PtRh6V (P4/mmm) / DFT-r2SCAN / width of the photon-energy range with hyperbolic dispersion: 0.00 eV / average imaginary part of the interband relative permittivity (800–2500 nm): 88
Pb4Gd3Li4 (Immm) / DFT-r2SCAN / density of states at the Fermi level: 0.22 per eV per atom
Mg10Si3O14(OH)4 (Pnnm) / DFT-r2SCAN / m*_DOS (electrons): 0.41 m_0 / effective density of states in the conduction band at 300 K: 6.5e+18 per cm³ / splitting between the lowest and second-lowest conduction bands: 0.81 eV / effective mass (holes): 5.8 m_0 / valence-band density-of-states effective mass: 4.2 m_0 / VB effective density of states at 300 K: 2.2e+20 per cm³
NbAcON2 (P4mm) / DFT-r2SCAN / V/N: 14.0 A^3/atom